r2SCAN meta-GGA gives CaRhRuO₆ (space group P3̄1c, No. 163) an energy span of the magnon dispersion of 187 meV.